DFT results

PET-MAD-S 1.6 (machine-learned potential) run on Ti4AlC2Se (P-6m2) finished: shear modulus (Hill average) = 114.5 GPa, Young's modulus (Hill average) = 268.9 GPa, elastic constant C11 = 279.2 GPa, elastic constant C12 = 60.92 GPa, elastic constant C13 = 73.92 GPa, elastic constant C33 = 265.0 GPa
SevenNet-l3i5 (machine-learned potential) run on AlCdCuS₃ (No. 8) finished: shear modulus (Hill average) = 22.89 GPa, Young's modulus (Hill average) = 61.40 GPa, Poisson's ratio (Hill average) = 0.341, longitudinal speed of sound in a polycrystal = 4.909 km/s, transverse speed of sound in a polycrystal = 2.410 km/s, elastic Debye temperature = 292.0 K
EAM (force field) run on Fe₂Ni₉Pd (No. 123) finished: shear modulus (Hill average) = 66.87 GPa, Young's modulus (Hill average) = 175.9 GPa, elastic constant C11 = 209.4 GPa, elastic constant C12 = 134.3 GPa, elastic constant C13 = 137.8 GPa, elastic constant C33 = 192.2 GPa
SevenNet-0+D3(BJ) (machine-learned potential) run on C6H4BClF3AsO2 (C2/c) finished: shear modulus (Hill average) = 5.34 GPa, Young's modulus (Hill average) = 13.77 GPa, Poisson's ratio (Hill average) = 0.289